Q: What does r2SCAN+rVV10 give for Pb2TeS (space group #166)?
A: The binding energy of a hydrogen-like donor is 0.0 meV, the orbital radius of a hydrogen-like donor is 897.9 Å and the static permittivity that screens a point charge is 298.6.

Task: estimate the r2SCAN+rVV10 result for Zn4SeS3 (space group R3m).
Answer: binding energy of a hydrogen-like donor 35.1 meV, orbital radius of a hydrogen-like donor 23.6 Å and static permittivity that screens a point charge 8.7

Q: What does r2SCAN+rVV10 give for Cu2SiTe3 (space group Cc)?
A: The binding energy of a hydrogen-like donor is 16.7 meV, the orbital radius of a hydrogen-like donor is 27.5 Å and the static permittivity that screens a point charge is 15.6.

Q: What does r2SCAN+rVV10 give for KMgAs (space group P4/nmm)?
A: The binding energy of a hydrogen-like donor is 25.6 meV, the orbital radius of a hydrogen-like donor is 27.5 Å and the static permittivity that screens a point charge is 10.2.

Task: estimate the r2SCAN meta-GGA result for CuPt-ordered Ga2AsP (space group R3m).
Answer: binding energy of a hydrogen-like donor 12.6 meV, orbital radius of a hydrogen-like donor 46.2 Å and static permittivity that screens a point charge 12.3

Task: estimate the r2SCAN+rVV10 result for Mg2HgSe3 (space group #9).
Answer: binding energy of a hydrogen-like donor 27.8 meV, orbital radius of a hydrogen-like donor 26.1 Å and static permittivity that screens a point charge 10.0

Q: What does r2SCAN+rVV10 give for AgZnGaSe3 (space group #8)?
A: The binding energy of a hydrogen-like donor is 13.8 meV, the orbital radius of a hydrogen-like donor is 50.9 Å and the static permittivity that screens a point charge is 10.3.

Task: estimate the r2SCAN+rVV10 result for Mg2ZnAs2 (space group #156).
Answer: binding energy of a hydrogen-like donor 5.9 meV, orbital radius of a hydrogen-like donor 49.2 Å and static permittivity that screens a point charge 24.3

Task: estimate the r2SCAN+rVV10 result for Li2InAlTe4 (space group #82).
Answer: binding energy of a hydrogen-like donor 107.8 meV, orbital radius of a hydrogen-like donor 8.0 Å and static permittivity that screens a point charge 8.4

Task: estimate the r2SCAN meta-GGA result for Zn4Se3S (space group #160).
Answer: binding energy of a hydrogen-like donor 24.5 meV, orbital radius of a hydrogen-like donor 31.5 Å and static permittivity that screens a point charge 9.3

Task: estimate the r2SCAN+rVV10 result for AgIn4AlSe8 (space group #111).
Answer: binding energy of a hydrogen-like donor 19.9 meV, orbital radius of a hydrogen-like donor 34.2 Å and static permittivity that screens a point charge 10.6

Q: What does r2SCAN meta-GGA give for chalcopyrite silver indium sulfide?
A: The binding energy of a hydrogen-like donor is 20.6 meV, the orbital radius of a hydrogen-like donor is 36.0 Å and the static permittivity that screens a point charge is 9.7.